## adsorbed F2 on TMS-capped α-cristobalite SiO2(101), 2.4 O-TMS/nm² and 2.4 OH/nm², coverage 0.61 per nm², reacted: split into F (on Si) and CH3F (with CH3 from the surface, unbound), 1 F-F bond opened
ωB97M-V//r2SCAN+rVV10 results
remark: not checked against measurements; one of several forms of this termination; other products may be lower
reactive adsorption energy from the gas (negative if exothermic): -6.71 eV

## InMe3 adsorbed on bare Cu(100), coverage 0.99 per nm², reacted: split into InCH3 (on Cu) and 2 × CH3 (on Cu), 2 In-C bonds opened
rev-vdW-DF2 results
remark: the same calculation in r2SCAN+rVV10 missed its lab check
reactive adsorption energy from the gas (negative if exothermic): -1.31 eV

## AlMe3 adsorbed on Si(100)-(2×1), with one OH and one H on each dimer, and every OH on the same side of the row, coverage 0.85 per nm², reacted: split into AlC2H7O (with OH from the surface, on O) and CH3 (on Si), 1 Al-C bond opened
RPBE-D3//r2SCAN+rVV10 results
remark: not checked against measurements; counts from the monomer, though the vapour can be largely dimers; other products may be lower
reactive adsorption energy from the gas (negative if exothermic): -1.57 eV

## HNMe2 adsorbed on bare TiN(111), ending in Ti, coverage 1.08 per nm², reacted: split into C2H4N (on Ti) and 3 × H (on Ti), 2 C-H and 1 N-H bonds opened
r2SCAN+rVV10 results
remark: this method missed its lab check; the slab's magnetism is unchecked; the slab's magnetism is probably much exaggerated; other products may be lower
reactive adsorption energy from the gas (negative if exothermic): -5.30 eV